Computed values

[r²SCAN+rVV10 with PBEsol's Born charges and ε∞] perovskite SrTiO3 with 1 Sr replaced by La and 1 Ti by Al in a supercell of 4 formula units, lowest arrangement found, (001) film clamped to the lattice of SrMoO3, space group P1, pseudocubic axes a ≤ b, single domain at 0 K and fixed strain (remark: this method missed its lab check; for one orientation of the dopants; the cell is polar, so this may be a frozen ferroelectric's response; r2SCAN+rVV10 missed a lab check of how strain shifts anatase's soft mode; omits the quantum motion that keeps real SrTiO3 non-polar): P_ind normal to the film (E = 1 MV/cm, softer sense) = 4.17 μC cm⁻², electrostatic energy density stored at 1 MV/cm in the dielectrically softer direction along the film normal = 2.07 J/cm³
[LDA] Al-doped rutile TiO2 with 2 Al replacing Ti and 1 O vacancy per 8 formula units, lowest-energy configuration found, (101) film under +1% biaxial strain, space group P1, ideal rutile axes, single domain, 0 K, constant strain (remark: the same calculation in r2SCAN+rVV10 missed its lab check; r2SCAN+rVV10 missed a lab check of how strain shifts anatase's soft mode; undoped rutile TiO2 comes out much too soft): P_ind normal to the film (E = 1 MV/cm, softer sense) = 5.24 μC cm⁻², electrostatic energy density stored at 1 MV/cm in the dielectrically softer direction along the film normal = 2.61 J/cm³
[LDA] perovskite SrTiO3 with 1 Sr replaced by La and 1 Ti by Al in a supercell of 4 formula units, lowest arrangement found, (001) film clamped to the lattice of SrVO3, space group P2, pseudocubic axes a ≤ b, single domain at 0 K and fixed strain (remark: the same calculation in r2SCAN+rVV10 missed its lab check; for one orientation of the dopants; r2SCAN+rVV10 missed a lab check of how strain shifts anatase's soft mode; omits the quantum motion that keeps real SrTiO3 non-polar): P_ind normal to the film (E = 1 MV/cm, softer sense) = 5.22 μC cm⁻², electrostatic energy density stored at 1 MV/cm in the dielectrically softer direction along the film normal = 2.58 J/cm³
[r²SCAN+rVV10 with PBEsol's Born charges and ε∞] KNbO3 with the perovskite structure, pseudomorphic (001) layer, in-plane strain εxx = εyy = -3%, P4mm, pseudocubic axes b ≥ a, one domain, constant-strain conditions at 0 K (remark: this method missed its lab check; the cell is polar, so this may be a frozen ferroelectric's response; r2SCAN+rVV10 missed a lab check of how strain shifts anatase's soft mode): P_ind normal to the film (E = 1 MV/cm, softer sense) = 0.95 μC cm⁻², electrostatic energy density stored at 1 MV/cm in the dielectrically softer direction along the film normal = 0.48 J/cm³